First-principles data

Compound	Space group	System	Theory	Remark	Result
β-Si3N4(0001) surface with 6.0 NH2/nm² and 6.0 NH/nm²	-	reaction N-H* + SiCl4 → N-SiCl3* + HCl (first ligand exchange), surface cell area 1.50 nm²	RPBE//r²SCAN+rVV10	not checked against measurements	energy of adsorption before reaction, with negative values for bound states 0.87 eV; energy change on going from the separated reactants to the separated products 0.32 eV; ΔE_rxn from the separated reactants to the adsorbed products, prior to desorption 1.15 eV; desorption energy of the volatile product -0.83 eV
aluminium nitride	-	carbon on the nitrogen site adjacent to germanium on the aluminum site (C_N–Ge_Al), ground-state configuration in each charge state	r2SCAN meta-GGA	not checked against measurements	lowest eigenvalue of the elastic dipole tensor in charge state 0 (positive for lattice expansion) 5.0 eV; median of the three elastic dipole tensor eigenvalues for the defect with charge 0 (positive when the crystal tends to expand) 5.3 eV; maximum eigenvalue of the elastic dipole tensor P_ij for q = 0 (positive = expansive) 6.0 eV
α-quartz silicon(IV) oxide	-	aluminum on the silicon site adjacent to carbon on the silicon site (Al_Si–C_Si), charge 0, spin 1/2, about C1 symmetry, nucleus: O with 2 Si at 1.61 to 1.62 Å, 2.53 Å from the atom with the most spin	HSE06 hybrid DFT	-	p-projected spin magnetization within the atom's PAW sphere 0.037 electrons
TiF4(g) + 3 SiH3CH3(g) → TiSi2(s) + SiF4(g) + 3 H2(g) + 3 CH4(g)	-	-	ωB97M(2) with measured sublimation enthalpies and rev-vdW-DF2's formation energy of the solid	the same calculation in ωB97M-V missed its lab check	enthalpy of reaction at 298 K -2.86 eV
hydrogen interstitial defect in a-In-Ga-O, In/Ga = 1/2	-	model 8 (180 atoms/cell), Fermi level at E_C, reservoir ½H2	HSE06 hybrid DFT	a learned potential made the glass; the activation energy is too high, to judge by measurements	ΔE_f(min) + ΔE_m(long-range) for charge state +1 0.72 eV
hexagonal tungsten monocarbide	P-6m2	free-standing 0.99 nm thick (0001) film, 7 atomic planes thick, tungsten outermost on each side	PBEsol + non-self-consistent spin-orbit coupling on rescaled r²SCAN geometries	-	DOS at E_F 0.251 states/(eV atom)
gas-phase dissociation Mo(CO)(PMe3) → Mo(CO) + PMe3	-	-	ωB97M-V//ωB97X-D3(BJ)	not checked against measurements	bond dissociation energy (BDE) at 0 K 1.51 eV
amorphous In-Ga oxide (In:Ga = 3:1)	-	In atom (bonded to 5 O; 3.40 Å from the defect) at an O vacancy holding one H (charge +1; as H on metal; the missing O was bonded to 1 In and 2 Ga; nearest metals Ga at 1.8 Å, Ga at 2.2 Å, In at 2.3 Å, In at 3.2 Å and Ga at 3.2 Å)	r2SCAN meta-GGA	not checked against measurements; a learned potential made the glass; without the cell's charged background, about 0.2 eV higher per unit of positive charge; with the core hole its sign may differ	initial-state ΔBE(In 1s) vs. the In mean in the defect-free film -0.34 eV; ΔE_B(In 1s, initial state) with respect to the same site in the defect-free cell 0.02 eV
decomposition of adsorbed CCH2CH2CCCH2CHC to adsorbed CCH2CH2C and adsorbed CCH2CHC on the Ir(211) surface	-	-	r²SCAN+rVV10//rev-vdW-DF2	the same calculation in rev-vdW-DF2 missed its lab check	activation energy from the adsorbed reactant 1.38 eV
pair of neutral Ti and In atoms in vacuum	-	lowest unrestricted SCF solution located	scalar-relativistic r²SCAN	-	⟨S^2⟩ at 0.25 Å separation 1.29; ⟨S^2⟩ at 0.3 Å separation 0.75; ⟨S^2⟩ at 0.35 Å separation 3.75; ⟨S^2⟩ at 0.4 Å separation 3.75; ⟨S^2⟩ at 0.45 Å separation 3.76; ⟨S^2⟩ at 0.5 Å separation 3.76
elemental silicon	-	substitutional scandium atom (Sc_Si), charge 0, spin 1/2, about Cs symmetry, nucleus: Si with 4 Si at 2.35 to 2.36 Å, 7.19 Å from the atom with the most spin	DD-PBE0 on HSE06 geometries	sensitive to the k-mesh	net unpaired spin inside the atomic Voronoi polyhedron 0.009 electrons
BPSG (Si28B6P4O75 model, Si:B:P = 14:3:2)	-	reaction P-O + H2O → P-OH + H-O of one molecule with one P-O bond, at one 1.58 Å bond selected for low product energy, attacked P coordinated by 4 O, leaving O by 1 P and 1 Si, P–O–Si angle 122°	r²SCAN+rVV10	the glass is a bond-switching model; other bonds change too	ZPE correction to the TS energy (relative to the gas-phase molecule and the empty glass) 0.01 eV; ΔZPE of reaction (vs. free molecule + bare glass) 0.12 eV
gas-phase abstraction Ru(cymene)(chd) + H → Ru(cyclo[C(CH(CH2)(CH3))CHCHC(CH3)CHCH])(chd) + H2	-	chd: 1,3-cyclohexadiene, cymene: p-cymene	ωB97M-V//ωB97X-D3(BJ)	this method missed its lab check on transition metals' reaction enthalpies	enthalpy change of the reaction at 298 K -7.8 kJ/mol; ΔG_r at 1 bar and 100 °C -17.4 kJ/mol; ΔG_r at 1 bar and 200 °C -20.3 kJ/mol; ΔG_r at 1 bar and 300 °C -23.4 kJ/mol; ΔG_r at 1 bar and 400 °C -26.5 kJ/mol
gaseous Ca(allyl)⁻	-	singlet, anion of: (allyl)calcium	ωB97X-D3(BJ)	-	zero-point energy E_ZP 1.844 eV
decomposition of adsorbed CCCH(O)O to adsorbed HCOO and adsorbed C2 on the Mo(321) surface	-	-	r²SCAN+rVV10//rev-vdW-DF2	not checked against measurements	energy of reaction with all species adsorbed separately -0.36 eV
gaseous Ru(C2H5)I(CO)2	-	-	ωB97X-D3(BJ)	-	μ 4.03 D
wurtzite-phase AlN (0001) layer between two grounded Ti-terminated TiN (111) contacts	-	8 cation monolayers, single-domain state, abrupt contacts to rs-TiN strained onto the film	r²SCAN+rVV10	not checked against measurements; sensitive to spin	D (mid-film) 137.0 μC cm⁻²
gaseous Ni(MeCp)2	-	name: bis(methylcyclopentadienyl)nickel	ωB97X-D3(BJ)	-	Ni Hirshfeld charge 0.22 e; Hirshfeld charge on each methylcyclopentadienyl ligand -0.11 e; Ni Hirshfeld spin population 1.33; Hirshfeld spin population on each methylcyclopentadienyl ligand 0.34
Mg replacing Al at the 180° (21-30) DW in wurtzite-phase AlN	-	IDB* inversion boundary, one kink per 2½ unit cells, kink-migration step, biaxial strain of +4% ⊥ P, defect charge q = -1, one defect per 83 Å² of boundary	PBEsol on r²SCAN+rVV10 geometries	not checked against measurements; uncorrected for its images' field, which can attract the wall	trapping energy of the defect at the domain wall, positive if attractive 0.125 eV; magnitude of the energy change of the defect from one domain to the other 0.000 eV
Ga2O3 in the amorphous state	-	O atom (of a hydroxyl; neighbours Ga at 1.84 Å (which has 4 O), Ga at 2.10 Å (5 O); H at 1.003 Å; 1.0 Å from the defect) at interstitial H (charge -1; as a hydroxyl; nearest metals Ga at 2.5 Å, Ga at 2.5 Å, Ga at 2.8 Å, Ga at 3.0 Å and Ga at 3.0 Å)	HSE06 ΔSCF on r²SCAN geometries	a learned potential made the glass; metals trap two of the electrons, and in HSE06 such forms are almost never as stable as charge +1; includes a lasting rearrangement of the glass; without the cell's charged background, about 0.2 eV higher per unit of positive charge	O 1s XPS binding energy shift vs. the mean over O atoms in the defect-free film 0.52 eV
OAc neutral loss (Ni(OAc)2⁻ → Ni(OAc)⁻, gas phase)	-	-	ωB97M-V//ωB97X-D3(BJ)	not checked against measurements; a ground state's spin is unsure	E_diss at 0 K 5.13 eV
amorphous InGaZnO4 (cooled at 270 K/ps)	-	Zn atom (bonded to 5 O at 1.95 to 2.14 Å), defect-free, quenched sample 7	r²SCAN with semicore states	such values missed their lab check; a learned potential made the glass	⁶⁷Zn NQCC (C_Q) -7.4 MHz
the reaction CHCCHC* → 2 CHC* on Ru(0001) precovered with 3.9 O per nm²	-	1.02 nm² cell	RPBE//rev-vdW-DF2	not checked against measurements	energy of reaction with all species adsorbed separately 0.52 eV
HfO2 (polar orthorhombic Pca2₁) doped with Al on 6.25% of the cation sublattice and charge-balanced by vacancies on 1.56% of O sites	-	(111)-oriented film at -2% epitaxial strain, biaxial, one Hf30Al2O63 special quasirandom structure, uniform switching in which polar layers become spacers and vice versa	HSE06 on r²SCAN+rVV10 geometries	the polar phase is strongly distorted; the band's highest image may be no saddle	calculated energy band gap (at the transition state) 5.62 eV